{"compound": "hexagonal La2O3", "space_group": "P-3m1", "system": "+3% shear strain between [1-100] and [0001]", "method": "PBEsol+D3(BJ)", "remark": "doubtful", "electron effective mass [m_e]": 1.25}
{"compound": "HfTaNbN3", "space_group": "P3m1", "system": "on the lattice of TiTaNbN3", "method": "r²SCAN", "average nearest-neighbor distance ⟨dNN⟩ [angstrom]": 2.166, "mean Hf-site bond distance (CN = 6) [angstrom]": 2.176}